Calculated properties

Q: What does ωB97M-V//r2SCAN+rVV10 give for the reaction O-SiMe3* + Hf(NEtMe)4 → O-Hf(NEtMe)3* + SiMe3(NEtMe) (inhibitor's displacement; following O-H* + SiMe3(NMe2) → O-SiMe3* + HNMe2; the grafted Si is bonded to one O of the surface) on α-cristobalite SiO2(101) with 4.9 single silanols per nm² (1.63 nm² cell) (remark: not checked against measurements)?
A: The precursor-state adsorption energy before reaction (negative = bound) is -1.17 eV and the reaction energy at the most stable site found, from separated reactants to separated products is -1.08 eV.

Task: estimate the r²SCAN result for an O atom (neighbours In at 2.15 Å (which has 4 O), In at 2.16 Å (6 O), Zn at 2.27 Å (5 O), In at 2.29 Å (5 O); 3.55 Å from the defect) at an O vacancy holding one H (charge 0; as H on metal; the missing O was bonded to 2 In and 1 Ga; nearest metals Ga at 1.7 Å, In at 2.6 Å, Ga at 2.9 Å, Zn at 3.2 Å and Ga at 3.5 Å) in reduced-density amorphous InGaZnO4 (ρ = 5.53 g cm⁻³) (remark: not checked against measurements; a learned potential made the glass; it may ionize in a larger cell; this form is never the stable one in HSE06).
Answer: ¹⁷O Fermi contact term -77.0 MHz, smallest-magnitude principal value of the ¹⁷O hyperfine tensor -68.0 MHz, ¹⁷O hyperfine principal value (intermediate in magnitude) -69.0 MHz and principal ¹⁷O HFCC (largest in magnitude) -93.0 MHz

Task: estimate the optB88-vdW//rev-vdW-DF2 result for the CCHCHCO* fragmentation step giving CHCHC* + CO* on an Ru(0001) slab (remark: not checked against measurements).
Answer: reaction energy E_rxn, non-interacting separate adsorbates -0.36 eV

Q: What does B2GP-PLYP-D3(BJ)//ωB97X-D3(BJ) give for gaseous TiF2 (name: titanium difluoride)?
A: The vertical ionization energy is 8.08 eV.

Q: What does PBE0-D3(BJ)//ωB97X-D3(BJ) give for the gas-phase dissociative electron attachment e⁻ + Al(vinyl)2 → Al(vinyl)⁻ + C2H3 (remark: not checked against measurements)?
A: The E_th (thermochemical, 0 K) is 2.04 eV.

Task: estimate the r2SCAN+rVV10 result for a surface Ir atom (bonded to 9 Ir, and to C of the adsorbate; 0.2 Å above the adsorbate-free surface's top heavy atom; one of 2 alike) beside reacted CoCp(CO)2 (split into C5H5Co (on Ir) and 2 × CO (on Ir)) on adsorbate-free Ir (111) facet (adsorption density 0.98 nm⁻²) (remark: other products may be lower).
Answer: shortest Ir–Ir bond 2.71 Å, largest bond length d(Ir–Ir) 2.86 Å and Ir–C bond length to the adsorbate 1.83 Å

Task: estimate the r2SCAN on r2SCAN+rVV10 geometries result for reacted SiH3(NiPr2) (split into C6H16NSi (on O) and H (on Hf)) on bare monoclinic HfO2(-111) (coverage 0.76 per nm²) (remark: other products may be lower).
Answer: ΔE_vac (adsorbate-covered minus adsorbate-free surface) -0.69 eV

Task: estimate the r2SCAN+rVV10 result for the band of the rock of CH3 bonded to N (mixed with the rock of CH3 bonded to C; twist of CH2 bonded to C and N; the highest in wavenumber of 3 such; one mode per cell) at the reacting site after the step Hf(NEtMe)4 → Hf(NEtMe)3* + NEtMe* on bare β-Si3N4(0001) (1.5 nm² cell) (remark: not checked against measurements; the product may have lower forms).
Answer: IR band intensity per simulation cell (electric field along the surface normal) 4.2 km/mol

Q: What does rev-vdW-DF2 give for the reaction Rh(Me-amd)(CO)* → Rh(CO)* + Me-amd* on Rh(111) (Me-amd: N,N'-dimethylacetamidinate) (remark: this method missed its lab check)?
A: The activation energy from the adsorbed reactant is 0.59 eV.

Task: estimate the dielectric-dependent range-separated hybrid r2SCAN result for Sb adatom defect on a suspended 1T-PtSe2 monolayer.
Answer: highest stable charge state 1 e and q_min (stable charge states) -1 e

Task: estimate the harmonic transition-state theory on RPBE//rev-vdW-DF2 result for the elementary step MoF6* → MoF5* + F* on NH-covered Mo(110) with 10.7 preadsorbed NH per nm² (simulation cell of 1.12 nm² in the surface plane) (remark: DFT didn't follow the whole path; may be too fast, as any rise to the separated fragments isn't counted).
Answer: log10 k_fwd (s⁻¹) at 200 °C -8.1, log10 k_fwd (s⁻¹) at 300 °C -4.9 and log10 k_fwd (s⁻¹) at 400 °C -2.6

Q: What does r2SCAN ΔSCF give for the Sn–F complex (Sn_Si–F_i) in diamond cubic Si (charge -1, atom: F with 1 Si at 1.82 Å, part of the defect) (remark: such values missed their lab check, which had only other elements; one k-point can split like atoms by about 0.3 eV)?
A: The F 1s BE shift referenced to the F_i defect with charge +1 is -4.31 eV, the F 1s BE shift due to initial-state effects, relative to the F_i defect at q = +1 is -3.66 eV and the final-state component of the F 1s CLS (vs. F_i with q = +1) is -0.65 eV.